compound & space group & system & method & remark & result & measured \\
\hline
KLuZnTe$_{3}$ & Cmcm, #63 & (010) face & r²SCAN+rVV10 & - & valence band maximum below the vacuum level 3.35 eV & - \\
triclinic neodymium borate & - & - & DFT-r2SCAN & - & ΔH$_{f}$ -3.29 eV atom⁻¹ & - \\
ordered Co$_{3}$Ge$_{0.5}$Si$_{0.5}$ & P4/mmm, #123 & Ir as a dilute alloying solute & DFT-r2SCAN & - & ΔV$_{rel}$(Ir) 6.9 Å3 & - \\
LiIrSn$_{2}$ & Fm$\bar{3}$m, #225 & - & DFT-r2SCAN & - & magnetic moment 0.00 Bohr magnetons per atom & - \\
RbCuO & I4/mmm, #139 & - & an optimally tuned hybrid (PBE-based) & - & tuned short-range Fock exchange fraction α 27.6 %; Wannier function spread (tuning orbital) 1.23 Å² & - \\
Ag$_{2}$Hg$_{2}$Te$_{3}$O$_{12}$ & P2$_{1}$/c, #14 & - & DFT-HSE06 & - & magnetic moment 0.00 Bohr magnetons per atom & - \\
ErTl7 & Fm-3m & (111) surface & r²SCAN+rVV10 & - & surface energy per unit area 0.56 J m-2 & - \\
NbAg8Ge7Si8P24 & Cm & - & DFT-r2SCAN & - & compression modulus 86 GPa & - \\
LuY7Ni4F32 & Cm & - & r²SCAN+U & the magnetic order is undecided & magnetic moment 0.00 Bohr magnetons per atom & - \\
Tl$_{6}$PbI$_{8}$ & R$\bar{3}$, #148 & - & DFT-HSE06 & - & calculated minimum direct band gap 3.23 eV; calculated E$_{g}$ (with SOC) 2.62 eV & - \\
Ag$_{2}$MgSiSeS$_{3}$ & Cm, #8 & - & DFT-r2SCAN & - & atomic volume 22.5 Å3/atom & - \\
LiCuCl4 & P21/c & - & an optimally tuned hybrid (PBE-based, with a spin-orbit correction) & - & calculated energy difference ΔE$_{g}$ between the smallest direct and fundamental band gaps using the optimally tuned (OT) hybrid 0.17 eV & - \\
LiNbO3-type ZnSnO3 & R3c & (01-12) surface & DFT-r2SCAN & may be polar & surface energy per unit area 1.59 J m-2 & - \\
TiTaOs2 & Fm-3m & - & DFT-r2SCAN & - & magnetic moment 0.00 Bohr magnetons per atom & - \\
NiZnGa & I4/mmm, #139 & - & r²SCAN+rVV10 & - & ΔH$_{f}$ -0.24 eV atom⁻¹ & - \\
La$_{4}$Bi$_{2}$O$_{9}$ & P1, #1 & carriers: electrons & HSE06 with spin-orbit coupling where it matters, at 300 K & - & density of states effective mass for electrons m$_{de}$ with the HSE06 hybrid functional 1.49 mₑ & - \\
YZr$_{2}$Ga & Cmcm, #63 & (010) face & r²SCAN+rVV10 & - & electron work function 3.11 eV & - \\
Bi$_{2}$SeS$_{2}$ & Pnma, #62 & - & rev-vdW-DF2 & - & atomic volume 26.1 Å3/atom & - \\
Zr$_{3}$S & P4$_{2}$/n, #86 & - & r²SCAN+rVV10 & - & atomic volume 19.1 Å3/atom & - \\
MnSn$_{2}$O$_{6}$ & Pbcn, #60 & - & DFT-HSE06 & - & atomic volume 10.8 Å3/atom & - \\
Mg$_{3}$Ta$_{2}$Al$_{18}$ & Fd$\bar{3}$m, #227 & - & DFT-r2SCAN & - & calculated electronic band gap 0.00 eV & - \\
Fe3AlSi2 & P4/mmm & - & DFT-r2SCAN & - & shear elastic modulus 154 GPa; Young's modulus of elasticity 383 GPa & - \\
Ca$_{3}$N$_{2}$ (tricalcium dinitride) & C2/m, #12 & - & DFT-r2SCAN & - & ΔH$_{f}$ -0.92 eV atom⁻¹ & Ca3N2 (Ia-3): formation enthalpy = -103.2 kcal/mol \\
ZrNb5C5 & C2/m & (201) surface & DFT-PBEsol & - & surface energy per unit area 2.51 J m-2 & - \\
LaRhZn & Pnma & - & r²SCAN+rVV10 & - & surface energy for the energetically favored orientation and termination 1.04 J m-2 & - \\
ZnIn$_{2}$GeN$_{4}$ & I$\bar{4}$2m, #121 & Na interstitial defect & DFT-r2SCAN & with one Zn atom pushed out of its site & relaxation volume Ω$_{rel}$ of an interstitial sodium atom 23.8 Å3 & - \\
Mn$_{2}$Sn$_{3}$O$_{8}$ & P6$_{3}$mc, #186 & - & r²SCAN+U & - & ρ$_{calc}$ 5.92 g/cm3; energy above the lowest-energy combination of other phases 52 meV per atom & - \\
Rh$_{3}$SbTe & Cmcm, #63 & - & r²SCAN+rVV10 & - & ρ$_{calc}$ 10.49 g/cm3; energy above the lowest-energy combination of other phases 13 meV per atom; cohesive energy (E$_{coh}$) 4.93 eV atom⁻¹; total DOS at the Fermi energy 0.60 per eV per atom & - \\
Hf$_{2}$CoSi$_{2}$ & C2/m, #12 & - & DFT-r2SCAN & - & compression modulus 174 GPa & - \\
ordered K$_{0.25}$Na$_{0.75}$Li$_{3}$SiO$_{4}$ & I4/m, #87 & - & DFT-r2SCAN & - & ρ$_{calc}$ 2.55 g/cm3; energy above the lowest-energy combination of other phases -5 meV per atom; cohesive energy (E$_{coh}$) 4.93 eV atom⁻¹ & - \\
TiNbOs & Cmcm, #63 & (011) face & DFT-r2SCAN & - & surface energy per unit area 2.90 J m-2 & - \\
ScZrMnCo$_{3}$ & R3m, #160 & (11$\bar{2}$3) face & DFT-r2SCAN & - & surface energy per unit area 2.10 J m-2 & - \\